Calculated properties

Calculations on a C atom (in C6H18HfN3; bonded to 3 H and N; one of 6 alike) of the adsorbed product of the step O-H* + Hf(NMe2)4 → O-Hf(NMe2)3* + HNMe2 on AlN(10-10), with one OH on each top Al and one H on each top N (coverage 1.08 per nm²) with r2SCAN on r2SCAN+rVV10 geometries (remark: the surface is metastable, as it has a lower form; the product may have lower forms) yield a Bader effective charge of carbon in the ground state of 0.41 e, a final-state partial charge on C from Bader analysis, including the charge of the core hole of -0.77 e, a screening electrons gained by the adsorbate with the core hole (Bader count, which overstates charge transfer) of 0.10 and a range (max − min) of C 1s shifts over like atoms in the initial-state approximation of 0.33 eV.
Calculations on a C atom (bonded to 2 H and 2 C; 3.4 Å above the adsorbate-free surface's top heavy atom) of intact adsorbed HexSH on adsorbate-free Ru (0001) facet (coverage 0.99 per nm²) with r2SCAN on r2SCAN+rVV10 geometries (remark: at best metastable, as a reacted form is lower) yield a Bader effective charge of carbon in the ground state of 0.08 e, a final-state partial charge on C from Bader analysis, including the charge of the core hole of -1.05 e and a screening electrons gained by the adsorbate with the core hole (Bader count, which overstates charge transfer) of 0.49.
With r2SCAN on r2SCAN+rVV10 geometries, we obtain for a C atom (in C2H6N; bonded to 3 H and N; C-N 1.46 Å) of reacted Ta(NMe2)5 (split into C8H24N4Ta (on Mo and O) and C2H6N (on Mo)) on Mo(110)-(2×1)-O (θ = 1/2, 3-fold hollow sites) (coverage 0.89 per nm²) (remark: other products may be lower) a Bader effective charge of carbon in the ground state of 0.35 e, a final-state partial charge on C from Bader analysis, including the charge of the core hole of -0.75 e and a screening electrons gained by the adsorbate with the core hole (Bader count, which overstates charge transfer) of 0.56.
With r2SCAN on r2SCAN+rVV10 geometries, we obtain for a C atom (bonded to 3 H and C) of gaseous acetaldehyde (MeCHO) (isolated molecule) a Bader effective charge of carbon in the ground state of 0.01 e and a final-state partial charge on C from Bader analysis, including the charge of the core hole of -1.10 e.
Calculations on a C atom (in C5H3F6O2; bonded to H and 2 C) of reacted hexafluoroacetylacetone (enol) (turned into C5H3F6O2 (with H from the slab, on Si)) on silicon (100) surface in the 2×1 reconstruction with one hydrogen atom bonded to each dimer atom (coverage 0.85 per nm²) with r2SCAN on r2SCAN+rVV10 geometries (remark: other products may be lower) yield a Bader effective charge of carbon in the ground state of 0.18 e, a final-state partial charge on C from Bader analysis, including the charge of the core hole of -1.23 e and a screening electrons gained by the adsorbate with the core hole (Bader count, which overstates charge transfer) of 0.10.
Calculations on a C atom (bonded to 2 C and O) of intact adsorbed acetylacetone (enol) on bare monoclinic HfO2(001) (coverage 0.95 per nm²) with r2SCAN on r2SCAN+rVV10 geometries (remark: the surface is metastable, as it has a lower form; at best metastable, as a reacted form is lower; a bond of the surface opens) yield a Bader effective charge of carbon in the ground state of 0.38 e, a final-state partial charge on C from Bader analysis, including the charge of the core hole of -0.59 e and a screening electrons gained by the adsorbate with the core hole (Bader count, which overstates charge transfer) of 0.22.
Calculations on a C atom (in C12H15Hf; bonded to H, 2 C and Hf; one of 8 alike) of the adsorbed product of the step O-Hf(MeCp)2(OMe)* → O-HfH(MeCp)2* + H2C=O (earlier: Hf(MeCp)2Me(OMe) binds at O-H and loses Me as CH4) on silanol-terminated SiO2 (α-cristobalite, (101) face) with 4.9 single ≡Si–OH sites per nm² (coverage 0.61 per nm²) with r2SCAN on r2SCAN+rVV10 geometries (remark: the product may have lower forms) yield a Bader effective charge of carbon in the ground state of -0.04 e, a final-state partial charge on C from Bader analysis, including the charge of the core hole of -1.27 e, a screening electrons gained by the adsorbate with the core hole (Bader count, which overstates charge transfer) of 0.09 and a range (max − min) of C 1s shifts over like atoms in the initial-state approximation of 0.35 eV.
Calculations on a C atom (bonded to 3 H and N; one of 8 alike) of intact adsorbed Sn(NMe2)4 on amorphous InGaZnO4 with 6.9 OH per nm² (coverage 0.86 per nm²) with r2SCAN on r2SCAN+rVV10 geometries (remark: one small patch, and a learned potential made the glass; the surface is metastable, as it has a lower form; at best metastable, as a reacted form is lower) yield a Bader effective charge of carbon in the ground state of 0.32 e, a final-state partial charge on C from Bader analysis, including the charge of the core hole of -0.82 e, a screening electrons gained by the adsorbate with the core hole (Bader count, which overstates charge transfer) of 0.14 and a range (max − min) of C 1s shifts over like atoms in the initial-state approximation of 0.51 eV.
With r2SCAN meta-GGA, we obtain for a vacancy–C defect pair (VO–CO) in ordered Hf0.5Zr0.5O2 in Pc, monoclinic (polar orthorhombic phase, Hf and Zr in alternate (001) planes, charge -2, on the O site with 2 Hf at 2.13 to 2.25 Å and 2 Zr at 2.13 to 2.26 Å and the O site with 2 Hf at 2.12 to 2.24 Å and 2 Zr at 2.15 to 2.26 Å, atom: C with 2 Zr at 2.09 to 2.10 Å, 2 Hf at 2.12 to 2.19 Å and 2 O at 2.65 to 2.70 Å, part of the defect) a ground-state partial charge on carbon from Bader analysis of -1.82 e.
Calculations on a C atom (bonded to 3 H and C) of intact adsorbed butanal on bare TiN (100) substrate (coverage 0.86 per nm²) with r2SCAN on r2SCAN+rVV10 geometries yield a Bader effective charge of carbon in the ground state of 0.06 e.
Calculations on a C atom (in a molecule with no bond to the surface; bonded to H, 2 C and Ru; one of 8 alike) of intact adsorbed Ru(EtCp)2 on bare NiAl (110) substrate (coverage 1.08 per nm²) with r2SCAN on r2SCAN+rVV10 geometries (remark: the hole is probably overscreened in this small cell) yield a final-state partial charge on C from Bader analysis, including the charge of the core hole of -1.21 e and a screening electrons gained by the adsorbate with the core hole (Bader count, which overstates charge transfer) of 0.29.
With r2SCAN on r2SCAN+rVV10 geometries, we obtain for a C atom (in C2H6N; bonded to 3 H and N; one of 4 alike) of reacted Sn(NMe2)4 (split into C4H12N2Sn (on W) and 2 × C2H6N (on W)) on adsorbate-free W (110) facet (coverage 0.88 per nm²) (remark: other products may be lower) a Bader effective charge of carbon in the ground state of 0.41 e, a final-state partial charge on C from Bader analysis, including the charge of the core hole of -0.77 e, a screening electrons gained by the adsorbate with the core hole (Bader count, which overstates charge transfer) of 0.62 and a range (max − min) of C 1s shifts over like atoms in the initial-state approximation of 0.20 eV.
With r2SCAN on r2SCAN+rVV10 geometries, we obtain for a C atom (in CH3; bonded to 3 H, and to O of the surface) of reacted AlMe2Cl (split into CH3AlCl (on Ir and O) and CH3 (on O)) on O-covered Ir(111) (0.25 ML, fcc sites, 2×2) (coverage 0.98 per nm²) (remark: other products may be lower) a Bader effective charge of carbon in the ground state of 0.43 e, a final-state partial charge on C from Bader analysis, including the charge of the core hole of -0.61 e and a screening electrons gained by the adsorbate with the core hole (Bader count, which overstates charge transfer) of 0.82.
With r2SCAN on r2SCAN+rVV10 geometries, we obtain for a C atom (bonded to 2 H, C and Al; one of 3 alike) of gaseous triisobutylaluminium (Al(iBu)3) (isolated molecule) a Bader effective charge of carbon in the ground state of -0.64 e, a final-state partial charge on C from Bader analysis, including the charge of the core hole of -1.33 e and a range (max − min) of C 1s shifts over like atoms in the initial-state approximation of 0.05 eV.
With r2SCAN on r2SCAN+rVV10 geometries, we obtain for a surface C atom (bonded to 4 Si; 0.6 Å below the surface's top heavy atom; one of 12 alike) of 4H-SiC(0001), with one H on each top Si atom a Bader effective charge of carbon in the ground state of -2.75 e and a final-state partial charge on C from Bader analysis, including the charge of the core hole of -2.37 e.
Calculations on a C atom (in C2H8NSi; bonded to 3 H and N; one of 2 alike) of reacted SiH3(NMe2) (split into C2H8NSi (on Co and Si) and H (on Co and Si)) on pristine CoSi2(111) terminated by a complete Si–Co–Si triple layer (coverage 0.91 per nm²) with r2SCAN on r2SCAN+rVV10 geometries (remark: other products may be lower) yield a Bader effective charge of carbon in the ground state of 0.24 e, a final-state partial charge on C from Bader analysis, including the charge of the core hole of -0.80 e and a screening electrons gained by the adsorbate with the core hole (Bader count, which overstates charge transfer) of 0.46.